First-principles data

When a neutral native N interstitial in AlGaN4Sc2 (I-4, #82) (32-atom cell, from the pure elements) is calculated with DFT (LDA) (remark: doubtful: it includes the strain energy of another functional's geometry), the energy of formation is 1.72 eV.
We ran DFT-r2SCAN on a neutral Ti vacancy in TiNb2Sn (P42/mmc) (32-atom cell, from the pure elements) and found that its energy of formation is 2.13 eV.
When the neutral Ta vacancy in Ge2TaTi2Zr (P4mm, #99) (24-atom cell, from the pure elements) is calculated with DFT-HSE06 (remark: doubtful: it includes the strain energy of another functional's geometry), the energy of formation is 3.12 eV.
We ran DFT-HSE06 on a neutral native N interstitial in Al2GaN5Sc2 (Imm2, #44) (50-atom cell, from the pure elements) (remark: doubtful: it includes the strain energy of another functional's geometry) and found that its energy of formation is 2.16 eV.
We ran DFT-HSE06 on a neutral Zr-on-Ti antisite defect (site 2 of 2) in C5MoTi2Zr2 (R3m, #160) (40-atom cell, from the pure elements) (remark: doubtful: it includes the strain energy of another functional's geometry) and found that its energy of formation is -0.12 eV.
When a neutral N vacancy (site 1 of 7) in Y2Sc4InN7 (Imm2) (28-atom cell, from the pure elements) is calculated with DFT-PBEsol, the energy of formation is 2.20 eV.
When a neutral Sn-on-Ag antisite defect (12-fold site) in Ag5InSn (P4/mmm, #123) (28-atom cell, from the pure elements) is calculated with DFT-HSE06 (remark: doubtful: it includes the strain energy of another functional's geometry), the energy of formation is 0.57 eV.
We ran BEEF-vdW on the neutral Ta vacancy in CaGeTa (P4/nmm, #129) (24-atom cell, from the pure elements) (remark: doubtful: it includes the strain energy of another functional's geometry) and found that its energy of formation is 2.53 eV.
We ran r²SCAN+D3(BJ) on the neutral As vacancy in AsFHfO4 (C2/m, #12) (28-atom cell, from the pure elements) (remark: doubtful: it includes the strain energy of another functional's geometry) and found that its energy of formation is 9.87 eV.
We ran DFT-HSE06 on the neutral O vacancy in Cs2IrO6Pd (P-3m1, #164) (30-atom cell, from the pure elements) (remark: not the ground state; doubtful: it includes the strain energy of another functional's geometry) and found that its energy of formation is 1.32 eV.
We ran DFT-HSE06 on a neutral Hf vacancy (site 3 of 3) in a sheet of Hf3ZrS2Se6 (36-atom cell, from the pure elements) (remark: doubtful: it includes the strain energy of another functional's geometry) and found that its energy of formation is 6.94 eV.
When the neutral Ti vacancy in PPt5Ti (P4/mmm, #123) (28-atom cell, from the pure elements) is calculated with r²SCAN+D3(BJ)-ATM, the energy of formation is 2.52 eV.
We ran BEEF-vdW on the neutral Nb vacancy (site 3 of 3) in C2N4Nb5W (Imm2, #44) (24-atom cell, from the pure elements) (remark: doubtful: it includes the strain energy of another functional's geometry) and found that its energy of formation is 4.83 eV.
When the neutral Ba vacancy in AlBa2O6W (I4/mmm, #139) (30-atom cell, from the pure elements) is calculated with DFT-PBEsol, the energy of formation is 2.97 eV.
We ran DFT-HSE06 on the neutral Hf vacancy in a sheet of Hf2Te6Ti (27-atom cell, from the pure elements) (remark: doubtful: it includes the strain energy of another functional's geometry) and found that its energy of formation is 5.51 eV.
When a neutral Ti-on-Hf antisite defect (site 1 of 2) in Hf4N6TiZr (P3, #143) (36-atom cell, from the pure elements) is calculated with DFT-PBEsol, the energy of formation is 0.27 eV.